transition-state theory on rev-vdW-DF2//r2SCAN+rVV10 predicts that the reaction HfCp(NMe2)3 → Hf(C5H5)(NMe2)2* + NMe2* (HfCp(NMe2)3 = (cyclopentadienyl)tris(dimethylamido)hafnium) at a full inhibitor layer of butanethiol (bound by BuSH → C4H9S* + ½ H2; 6.1 per nm²), less one molecule per cell, on bare W(110) (1.48 nm² cell, gas at 10 Pa) (remark: not checked against measurements; from a constrained structure, not a true saddle; the reference layer relaxed to a lower form; with estimated vibrations) has a common logarithm of the forward reaction rate coefficient (per second, from the adsorbed state) at 250 °C of -51.3.